Computed values

When a single Zn adatom on one layer of pseudomorphic Zn on Cu(100) is calculated with r2SCAN+rVV10 (remark: not checked against measurements; the added element's arrangement is assumed), the hopping diffusion barrier in the easiest direction is 0.254 eV and the barrier for exchange with a surface atom is 0.108 eV. We ran r2SCAN+rVV10 on Ce-doped polar orthorhombic Hf$_{0.5}$Zr$_{0.5}$O$_{2}$ (Pca2₁) with Ce on 6.25% of cation sites ((111) film, -1% biaxial strain, one Hf$_{15}$Zr$_{15}$Ce$_{2}$O$_{64}$ SQS) (remark: not checked against measurements) and found that its lattice constant a is 5.241 Å, its lattice constant b is 5.054 Å and its lattice constant c is 5.080 Å.